First-principles data

compound; space group; functional; remark; E_form [eV per atom]
WRu₂Zn; No. 123; vdW-DF3-opt1; -; -0.1
Sr₃PtO₄; No. 139; r²SCAN; -; -2.4
Ga₄Ge₄TeS₃; No. 6; r2SCAN+rVV10; -; -0.4
ZrSnO₄; No. 119; RPA@r2SCAN; -; -2.7
In₂Ga₂P₃As; No. 160; r²SCAN; -; -0.4
MoSi₃C₄; No. 156; r2SCAN+SOC; doubtful: it includes the strain energy of another functional's geometry; -0.1
RbY₂TlSe₄; No. 187; PBEsol; -; -1.6
RbKNb2O6; R3m; r2SCAN+D3(BJ)-ATM; -; -2.8